Computed values

formula; symmetry; method; result
hexagonal intermetallic Zr6CoGa2; P-62m, No. 189; DFT (PBE); N(E) within ~0.2 eV of E_F 1.187 states/eV per atom
monoclinic SnGe2Te3; Cm, No. 8; DFT-LDA; E_form -0.12 eV/atom